Calculated properties

a-InGaZnO4 (cooling rate 270 K/ps), 9 non-hydroxyl O atoms (those within 4 Å of the defect) at interstitial H (charge +1; as a hydroxyl; nearest metals Zn at 2.6 Å, In at 2.6 Å, In at 2.7 Å, Ga at 3.4 Å and Ga at 3.4 Å) by r²SCAN (remark: not checked against measurements; a learned potential made the glass; without the cell's charged background, about 0.2 eV higher per unit of positive charge) → mean initial-state O 1s binding-energy shift (relative to the same atoms without the defect) 0.14 eV
amorphous In-Zn-O with In:Zn = 1:5, 13 O atoms (those within 4 Å of the defect) at an O vacancy holding one H (charge +1; as H on metal; the missing O was bonded to 4 Zn; nearest metals Zn at 1.8 Å, Zn at 1.8 Å, Zn at 2.4 Å, Zn at 2.9 Å and Zn at 3.1 Å) by r²SCAN (remark: not checked against measurements; a learned potential made the glass; without the cell's charged background, about 0.2 eV higher per unit of positive charge) → mean initial-state O 1s binding-energy shift (relative to the same atoms without the defect) -0.21 eV
amorphous oxide with a metal composition of In:Ga:Zn = 2:1:1, 14 non-hydroxyl O atoms (those within 4 Å of the defect) at interstitial H (charge -1; as a hydroxyl; nearest metals In at 2.5 Å, In at 2.7 Å, Zn at 2.8 Å, Zn at 2.8 Å and In at 2.9 Å) by r²SCAN (remark: not checked against measurements; a learned potential made the glass; the structure isn't a minimum in HSE06; metals trap two of the electrons, and in HSE06 such forms are almost never as stable as charge +1; includes a lasting rearrangement of the glass; without the cell's charged background, about 0.2 eV higher per unit of positive charge) → mean initial-state O 1s binding-energy shift (relative to the same atoms without the defect) 0.19 eV
Ti3AlC(001)/m-HfO2(001)/Ti3AlC(001) MIM structure, model's 4 O atoms bonded to two Hf, one Al and one Ti in the monoclinic HfO2(001) in a stack by PBEsol on r2SCAN geometries (remark: atoms' shifts narrowly missed their lab check; one small model of the interface; the stack's own moments are left out; the shift's zero is unsure by a few tenths of an eV) → mean initial-state O 1s binding-energy shift (relative to the mean line 3 to 5.5 Å from the metal in the monoclinic HfO2(001)) 0.20 eV, lowest initial-state O 1s binding-energy shift (relative to the mean line 3 to 5.5 Å from the metal in the monoclinic HfO2(001)) 0.13 eV, highest initial-state O 1s binding-energy shift (relative to the mean line 3 to 5.5 Å from the metal in the monoclinic HfO2(001)) 0.26 eV
amorphous In-Ga-Zn oxide (In:Ga:Zn = 3:1:1), 12 non-hydroxyl O atoms (those within 4 Å of the defect) at interstitial H (charge +1; as a hydroxyl; nearest metals In at 2.6 Å, In at 2.6 Å, In at 3.0 Å, Ga at 3.2 Å and In at 3.8 Å) by r²SCAN (remark: not checked against measurements; a learned potential made the glass; without the cell's charged background, about 0.2 eV higher per unit of positive charge) → mean initial-state O 1s binding-energy shift (relative to the same atoms without the defect) 0.07 eV
amorphous Ga-Zn-O with Ga:Zn = 2:1, 17 O atoms (those within 4 Å of the defect) at an O vacancy holding one H (charge -1; as H on metal; the missing O was bonded to 2 Ga and 1 Zn; nearest metals Ga at 1.4 Å, Zn at 1.5 Å, Ga at 2.1 Å, Zn at 3.1 Å and Ga at 3.3 Å) by r²SCAN (remark: not checked against measurements; a learned potential made the glass; metals trap two of the electrons, and in HSE06 such forms are almost never as stable as charge +1; without the cell's charged background, about 0.2 eV higher per unit of positive charge) → mean initial-state O 1s binding-energy shift (relative to the same atoms without the defect) -0.19 eV
amorphous In-Zn-O with In:Zn = 1:3, 12 non-hydroxyl O atoms (those within 4 Å of the defect) at interstitial H (charge +1; as a hydroxyl; nearest metals Zn at 2.5 Å, In at 2.6 Å, Zn at 2.6 Å, Zn at 2.6 Å and Zn at 2.6 Å) by r²SCAN (remark: not checked against measurements; a learned potential made the glass; without the cell's charged background, about 0.2 eV higher per unit of positive charge) → mean initial-state O 1s binding-energy shift (relative to the same atoms without the defect) 0.08 eV
(001)Si/HfO2 structure, model's 51 O atoms bonded to three Hf in the amorphous HfO2 in a stack by PBEsol on HSE06 geometries (remark: atoms' shifts narrowly missed their lab check; one small model of the interface) → mean initial-state O 1s binding-energy shift (relative to the mean line inside the amorphous HfO2) -0.06 eV, lowest initial-state O 1s binding-energy shift (relative to the mean line inside the amorphous HfO2) -0.55 eV, highest initial-state O 1s binding-energy shift (relative to the mean line inside the amorphous HfO2) 0.51 eV
amorphous oxide with a metal composition of In:Ga:Zn = 2:3:1, 12 O atoms (those within 4 Å of the defect) at an O vacancy (charge 0; the missing O was bonded to 1 In and 2 Ga; nearest metals In at 1.4 Å, Ga at 2.0 Å, Ga at 2.5 Å, Zn at 3.5 Å and Ga at 3.5 Å) by r²SCAN (remark: not checked against measurements; a learned potential made the glass) → mean initial-state O 1s binding-energy shift (relative to the same atoms without the defect) 0.03 eV
amorphous Ga-Zn-O with Ga:Zn = 1:5, 11 non-hydroxyl O atoms (those within 4 Å of the defect) at interstitial H (charge +1; as a hydroxyl; nearest metals Zn at 2.4 Å, Zn at 2.5 Å, Zn at 2.5 Å, Zn at 2.6 Å and Zn at 2.6 Å) by r²SCAN (remark: not checked against measurements; a learned potential made the glass; without the cell's charged background, about 0.2 eV higher per unit of positive charge) → mean initial-state O 1s binding-energy shift (relative to the same atoms without the defect) 0.11 eV
non-crystalline HfO2 layer over a non-crystalline InGaZnO4 underlayer, model's 4 O atoms bonded to two Zn and one Ga in the amorphous InGaZnO4 in a stack by PBEsol on HSE06 geometries (remark: atoms' shifts narrowly missed their lab check; one small model of the interface) → mean initial-state O 1s binding-energy shift (relative to the mean line inside the amorphous InGaZnO4) -0.38 eV, lowest initial-state O 1s binding-energy shift (relative to the mean line inside the amorphous InGaZnO4) -0.75 eV, highest initial-state O 1s binding-energy shift (relative to the mean line inside the amorphous InGaZnO4) 0.20 eV
amorphous In-Ga-O with In:Ga = 3:1, 11 O atoms (those within 4 Å of the defect) at an O vacancy (charge 0; the missing O was bonded to 2 In and 1 Ga; nearest metals Ga at 1.6 Å, In at 2.0 Å, In at 2.2 Å, Ga at 3.0 Å and In at 3.5 Å) by r²SCAN (remark: not checked against measurements; a learned potential made the glass) → mean initial-state O 1s binding-energy shift (relative to the same atoms without the defect) 0.06 eV
amorphous In-Ga-Zn oxide (In:Ga:Zn = 3:1:2), 96 O atoms, defect-free, quenched sample 5 by r²SCAN (remark: not checked against measurements; a learned potential made the glass) → mean initial-state O 1s binding-energy shift (of the 13 bonded to 3 In and 1 Zn, relative to the mean of all) -0.03 eV, mean initial-state O 1s binding-energy shift (of the 3 bonded to 4 In, relative to the mean of all) 0.41 eV, mean initial-state O 1s binding-energy shift (of the 13 bonded to 1 In, 1 Ga and 1 Zn, relative to the mean of all) -0.16 eV, mean initial-state O 1s binding-energy shift (of the 6 bonded to 1 In, 1 Ga and 2 Zn, relative to the mean of all) 0.07 eV, mean initial-state O 1s binding-energy shift (of the 4 bonded to 1 In and 2 Zn, relative to the mean of all) -0.23 eV, mean initial-state O 1s binding-energy shift (of the 3 bonded to 1 In and 3 Zn, relative to the mean of all) -0.03 eV
amorphous oxide with a metal composition of In:Ga:Zn = 10:1:1, 21 O atoms (those within 4 Å of the defect) at an O vacancy holding two H (charge 0; as two H on metals; the missing O was bonded to 3 In and 1 Zn; nearest metals In at 2.1 Å, In at 2.2 Å, Zn at 2.3 Å, In at 3.1 Å and In at 3.2 Å) by r²SCAN (remark: not checked against measurements; a learned potential made the glass) → mean initial-state O 1s binding-energy shift (relative to the same atoms without the defect) -0.21 eV
amorphous In-Ga-Zn oxide (In:Ga:Zn = 2:1:2), 11 O atoms (those within 4 Å of the defect) at an O vacancy (charge +2; the missing O was bonded to 2 Ga and 1 Zn; nearest metals Zn at 2.1 Å, Ga at 2.3 Å, Ga at 2.8 Å, Zn at 3.1 Å and In at 3.1 Å) by r²SCAN (remark: not checked against measurements; a learned potential made the glass; without the cell's charged background, about 0.2 eV higher per unit of positive charge) → mean initial-state O 1s binding-energy shift (relative to the same atoms without the defect) -0.01 eV
amorphous oxide with a metal composition of In:Ga:Zn = 2:2:1, 11 non-hydroxyl O atoms (those within 4 Å of the defect) at interstitial H (charge -1; as a hydroxyl; nearest metals In at 2.5 Å, In at 2.7 Å, Ga at 2.8 Å, In at 2.8 Å and In at 2.9 Å) by r²SCAN (remark: not checked against measurements; a learned potential made the glass; metals trap two of the electrons, and in HSE06 such forms are almost never as stable as charge +1; without the cell's charged background, about 0.2 eV higher per unit of positive charge) → mean initial-state O 1s binding-energy shift (relative to the same atoms without the defect) -0.13 eV
non-crystalline Y2O3 layer over a non-crystalline SiO2 underlayer, model's 7 O atoms bonded to two Si and one Y in the amorphous SiO2 in a stack by PBEsol on HSE06 geometries (remark: atoms' shifts narrowly missed their lab check; one small model of the interface; includes this model's interface dipole) → mean initial-state O 1s binding-energy shift (relative to the mean line inside the amorphous Y2O3) 1.79 eV, lowest initial-state O 1s binding-energy shift (relative to the mean line inside the amorphous Y2O3) 1.49 eV, highest initial-state O 1s binding-energy shift (relative to the mean line inside the amorphous Y2O3) 2.01 eV
amorphous In-Ga oxide (In:Ga = 1:2), 108 O atoms, defect-free, quenched sample 2 by r²SCAN (remark: not checked against measurements; a learned potential made the glass) → mean initial-state O 1s binding-energy shift (of the 26 bonded to 3 Ga, relative to the mean of all) 0.14 eV, mean initial-state O 1s binding-energy shift (of the 22 bonded to 2 In and 1 Ga, relative to the mean of all) -0.20 eV, mean initial-state O 1s binding-energy shift (of the 16 bonded to 2 In and 2 Ga, relative to the mean of all) 0.11 eV, mean initial-state O 1s binding-energy shift (of the 5 bonded to 3 In and 1 Ga, relative to the mean of all) 0.01 eV, mean initial-state O 1s binding-energy shift (of the 34 bonded to 1 In and 2 Ga, relative to the mean of all) -0.01 eV
amorphous oxide with a metal composition of In:Ga:Zn = 1:4:1, 102 O atoms, defect-free, quenched sample 1 by r²SCAN (remark: not checked against measurements; a learned potential made the glass) → mean initial-state O 1s binding-energy shift (of the 19 bonded to 2 Ga and 1 Zn, relative to the mean of all) -0.06 eV, mean initial-state O 1s binding-energy shift (of the 19 bonded to 3 Ga, relative to the mean of all) 0.00 eV, mean initial-state O 1s binding-energy shift (of the 5 bonded to 3 Ga and 1 Zn, relative to the mean of all) 0.57 eV, mean initial-state O 1s binding-energy shift (of the 4 bonded to 2 In and 1 Ga, relative to the mean of all) -0.13 eV, mean initial-state O 1s binding-energy shift (of the 3 bonded to 2 In and 2 Ga, relative to the mean of all) -0.04 eV, mean initial-state O 1s binding-energy shift (of the 28 bonded to 1 In and 2 Ga, relative to the mean of all) -0.09 eV
amorphous oxide with a metal composition of In:Ga:Zn = 5:1:6, 10 non-hydroxyl O atoms (those within 4 Å of the defect) at interstitial H (charge -1; as a hydroxyl; nearest metals Zn at 2.3 Å, Zn at 2.4 Å, Zn at 2.8 Å, Zn at 2.8 Å and In at 2.8 Å) by r²SCAN (remark: not checked against measurements; a learned potential made the glass; it may ionize in a larger cell; metals trap two of the electrons, and in HSE06 such forms are almost never as stable as charge +1; includes a lasting rearrangement of the glass; without the cell's charged background, about 0.2 eV higher per unit of positive charge) → mean initial-state O 1s binding-energy shift (relative to the same atoms without the defect) 0.02 eV
amorphous Ga-Zn oxide (Ga:Zn = 1:2), 18 O atoms (those within 4 Å of the defect) at an O vacancy holding two H (charge 0; as two H on metals; the missing O was bonded to 2 Ga and 1 Zn; nearest metals Ga at 1.8 Å, Zn at 2.0 Å, Zn at 2.5 Å, Zn at 2.6 Å and Zn at 3.5 Å) by r²SCAN (remark: not checked against measurements; a learned potential made the glass; includes a lasting rearrangement of the glass) → mean initial-state O 1s binding-energy shift (relative to the same atoms without the defect) -0.17 eV
amorphous oxide with a metal composition of In:Ga:Zn = 1:2:1, 12 non-hydroxyl O atoms (those within 4 Å of the defect) at interstitial H (charge +1; as a hydroxyl; nearest metals In at 2.5 Å, Ga at 2.5 Å, In at 2.6 Å, Ga at 3.0 Å and Ga at 3.0 Å) by r²SCAN (remark: not checked against measurements; a learned potential made the glass; includes a lasting rearrangement of the glass; without the cell's charged background, about 0.2 eV higher per unit of positive charge) → mean initial-state O 1s binding-energy shift (relative to the same atoms without the defect) 0.07 eV
amorphous In-Ga-Zn oxide (In:Ga:Zn = 5:1:3), 12 O atoms (those within 4 Å of the defect) at an O vacancy (charge 0; the missing O was bonded to 2 In, 1 Ga and 1 Zn; nearest metals Ga at 1.8 Å, In at 2.1 Å, In at 2.1 Å, Zn at 2.5 Å and Ga at 3.5 Å) by r²SCAN (remark: not checked against measurements; a learned potential made the glass) → mean initial-state O 1s binding-energy shift (relative to the same atoms without the defect) -0.01 eV
amorphous In-Ga-Zn oxide (In:Ga:Zn = 1:1:4), 12 O atoms (those within 4 Å of the defect) at an O vacancy (charge +2; the missing O was bonded to 1 In and 3 Zn; nearest metals Zn at 2.4 Å, Zn at 2.4 Å, Zn at 2.4 Å, In at 2.6 Å and Zn at 3.1 Å) by r²SCAN (remark: not checked against measurements; a learned potential made the glass; includes a lasting rearrangement of the glass; without the cell's charged background, about 0.2 eV higher per unit of positive charge) → mean initial-state O 1s binding-energy shift (relative to the same atoms without the defect) 0.28 eV
HfO2/nitrided SiO2 on Si(001), model's 2 O atoms bonded to two Hf and one Si in the amorphous SiO2 on the channel's upper face in a stack by PBEsol on HSE06 geometries (remark: atoms' shifts narrowly missed their lab check; one small model of the interface) → mean initial-state O 1s binding-energy shift (relative to the mean line inside the amorphous SiO2 on the channel's upper face) 0.14 eV, lowest initial-state O 1s binding-energy shift (relative to the mean line inside the amorphous SiO2 on the channel's upper face) -0.33 eV, highest initial-state O 1s binding-energy shift (relative to the mean line inside the amorphous SiO2 on the channel's upper face) 0.60 eV
amorphous In-Ga-Zn oxide (In:Ga:Zn = 1:3:2), 15 O atoms (those within 4 Å of the defect) at an O vacancy holding two H (charge 0; as two H on metals; the missing O was bonded to 2 In, 1 Ga and 1 Zn; nearest metals In at 1.6 Å, Ga at 1.8 Å, Zn at 2.7 Å, In at 3.3 Å and Ga at 3.8 Å) by r²SCAN (remark: not checked against measurements; a learned potential made the glass; the structure isn't a minimum in HSE06; includes a lasting rearrangement of the glass) → mean initial-state O 1s binding-energy shift (relative to the same atoms without the defect) 0.10 eV
amorphous Al2O3 on SnO(001), model's 48 O atoms bonded to four Sn in the SnO in a stack by PBEsol on HSE06+D3(BJ) geometries (remark: atoms' shifts narrowly missed their lab check; one small model of the interface) → mean initial-state O 1s binding-energy shift (relative to the mean line inside the SnO) -0.01 eV, lowest initial-state O 1s binding-energy shift (relative to the mean line inside the SnO) -0.19 eV, highest initial-state O 1s binding-energy shift (relative to the mean line inside the SnO) 0.23 eV
amorphous oxide with a metal composition of In:Ga:Zn = 4:2:3, 15 O atoms (those within 4 Å of the defect) at an O vacancy holding one H (charge -1; as H on metal; the missing O was bonded to 2 In and 1 Zn; nearest metals In at 1.7 Å, In at 2.1 Å, Zn at 2.1 Å, In at 3.4 Å and In at 3.5 Å) by r²SCAN (remark: not checked against measurements; a learned potential made the glass; metals trap two of the electrons, and in HSE06 such forms are almost never as stable as charge +1; without the cell's charged background, about 0.2 eV higher per unit of positive charge) → mean initial-state O 1s binding-energy shift (relative to the same atoms without the defect) -0.08 eV
amorphous Ga-Zn-O with Ga:Zn = 5:1, 12 O atoms (those within 4 Å of the defect) at an O vacancy holding one H (charge +1; as H on metal; the missing O was bonded to 3 Ga; nearest metals Ga at 2.0 Å, Ga at 2.4 Å, Ga at 2.5 Å, Ga at 3.1 Å and Zn at 3.5 Å) by r²SCAN (remark: not checked against measurements; a learned potential made the glass; without the cell's charged background, about 0.2 eV higher per unit of positive charge) → mean initial-state O 1s binding-energy shift (relative to the same atoms without the defect) -0.04 eV
amorphous In-Zn-O with In:Zn = 1:1, 11 non-hydroxyl O atoms (those within 4 Å of the defect) at interstitial H (charge +1; as a hydroxyl; nearest metals In at 2.5 Å, In at 2.7 Å, In at 2.7 Å, Zn at 2.8 Å and Zn at 2.9 Å) by r²SCAN (remark: not checked against measurements; a learned potential made the glass; includes a lasting rearrangement of the glass; without the cell's charged background, about 0.2 eV higher per unit of positive charge) → mean initial-state O 1s binding-energy shift (relative to the same atoms without the defect) 0.07 eV
amorphous Ga2O3, 13 O atoms (those within 4 Å of the defect) at interstitial H (charge -1; as H on metal; nearest metals Ga at 1.5 Å, Ga at 1.9 Å, Ga at 2.9 Å, Ga at 3.2 Å and Ga at 3.3 Å) by r²SCAN (remark: not checked against measurements; a learned potential made the glass; usually not the lowest form at this charge; without the cell's charged background, about 0.2 eV higher per unit of positive charge) → mean initial-state O 1s binding-energy shift (relative to the same atoms without the defect) -0.15 eV
amorphous oxide with a metal composition of In:Ga:Zn = 1:1:2, 90 O atoms, defect-free, quenched sample 5 by r²SCAN (remark: not checked against measurements; a learned potential made the glass) → mean initial-state O 1s binding-energy shift (of the 3 bonded to 1 In and 2 Ga, relative to the mean of all) 0.19 eV, mean initial-state O 1s binding-energy shift (of the 13 bonded to 1 In, 1 Ga and 1 Zn, relative to the mean of all) -0.23 eV, mean initial-state O 1s binding-energy shift (of the 8 bonded to 1 In, 1 Ga and 2 Zn, relative to the mean of all) 0.37 eV, mean initial-state O 1s binding-energy shift (of the 4 bonded to 1 In and 2 Zn, relative to the mean of all) -0.66 eV, mean initial-state O 1s binding-energy shift (of the 4 bonded to 1 In and 3 Zn, relative to the mean of all) -0.12 eV, mean initial-state O 1s binding-energy shift (of the 5 bonded to 4 Zn, relative to the mean of all) -0.19 eV